Crystal, Symmetry, Case, Functional, Result
ordered Zr0.4Ti0.6N, "I4/mmm, No. 139", -, revPBE, density of states within about 0.2 eV of the Fermi level 0.418 states/eV per atom
V3Mn3Ga2N2 (vanadium manganese gallium nitride), "P-4m2, No. 115", -1.5% biaxial strain parallel to (110), PBEsol, density of states within about 0.2 eV of the Fermi level 0.865 states/eV per atom; spin polarisation near the Fermi level -3.82 %; largest spin moment on one atom 2.006 μB
GeSi2C2Sn, "Cm, No. 8", -, PBEsol, density of states within about 0.2 eV of the Fermi level 0.114 states/eV per atom
Ru3Ir, Imm2, -1.6% biaxial strain in the (100) plane, PBEsol, "density of states within about 0.2 eV of the Fermi level 0.756 states/eV per atom; mean Fermi velocity 6.268 10⁵ m/s; energy relative to the unstrained cell 17.05 meV/atom; mean in-plane stress, positive in tension -12.78 GPa"
Ni2Ge, P63/mmc, on the lattice of Ni2Si, PBEsol, density of states within about 0.2 eV of the Fermi level 0.547 states/eV per atom; largest spin moment on one atom 0.000 μB
In2TeS, R-3m, at 4 GPa, PBEsol, density of states within about 0.2 eV of the Fermi level 0.429 states/eV per atom; mean Fermi velocity 8.072 10⁵ m/s
Nb2W2Mo, Cm, -1.5% biaxial strain in the (001) plane, LDA, density of states within about 0.2 eV of the Fermi level 0.519 states/eV per atom
PtPdGeSi, "Pmc21, No. 26", -, SCAN, density of states within about 0.2 eV of the Fermi level 0.236 states/eV per atom